First-principles data

- TmBe13 (space group Fm-3c), (100) surface, ending in 2 Be over 2 Be and 5 Be: r²SCAN work function 5.0 eV